| crystal | system | method | remark | result |
|---|---|---|---|---|
| SiMe2(NMe2)2 adsorbed on bare monoclinic HfO2(-111) | coverage 0.76 per nm², intact | rev-vdW-DF2//r²SCAN+rVV10 | not checked against measurements; at best metastable, as a reacted form is lower in r2SCAN+rVV10 | adsorption energy (negative if bound) -1.48 eV |
| SiHCl2 adsorbate on a C54-type TiSi2(111) slab with Si termination and 3.7 preadsorbed N(CH3)2 per nm² | 1.36 nm² cell | RPBE//rev-vdW-DF2 | the same calculation in rev-vdW-DF2 missed its lab check on clean surfaces; the layer rearranges into a higher form than its reference, and a lower one may exist | formation energy taking HCl(g), SiH4(g) and H2(g) as reference states -0.62 eV; ΔE_ads relative to the clean surface (positive = weaker adsorption) 0.76 eV |